Simulation summary

Within r²SCAN, Al substituting for Ni at the Σ5 (210)[001] symmetric tilt grain boundary in fluorite NiSi2 (substituting for Ni 1.9 Å from the boundary plane, one solute atom per 1.30 nm²) (remark: not checked against measurements) is found to have an E_seg relative to a substitutional site in bulk NiSi2 (negative if bound) of -0.08 eV.